Computed values

compound & space group & case & method & remark & result & measured \\
\hline
CsRbPtCl6 & F-43m & at 1.5 GPa & LDA & - & mean atomic volume 23.9 Å³ per atom & - \\
Mg3Cd3Sb4 & P-42m & - & PBEsol & - & a-axis length 6.677 angstrom; lattice constant c 6.532 angstrom; density ρ 5.116 g cm⁻³; average nearest-neighbor distance 2.860 angstrom; shortest Sb–X distance (X in the first shell) 2.845 angstrom; first-shell Sb bond distance (max.) 2.897 angstrom & - \\
wurtzite InP & P63mc & - & LDA & - & single-crystal elastic constant C33 138.3 GPa; single-crystal elastic constant C44 27.58 GPa; polycrystalline Poisson's ratio ν (Hill average) 0.296; empirically estimated Vickers hardness 5.047 GPa; polycrystalline longitudinal sound velocity 4.869 km s⁻¹; transverse elastic wave velocity in the polycrystal 2.621 km s⁻¹ & InP (F-43m): longitudinal speed of sound 4.99 km/s; InP (sphalerite, F-43m): Knoop hardness 5.25 GPa (H15 load); InP (zincblende, F-43m): Poisson's ratio 0.369 (300 K, stress and strain within {111} plane; derived from measured elastic constants, ultrasonic wave velocity), transverse speed of sound 3.1 km/s (300 K) \\
LuAuSSe & I41md & - & LDA & doubtful: it includes the strain energy of another functional's geometry & E_f -1.02 eV per atom & - \\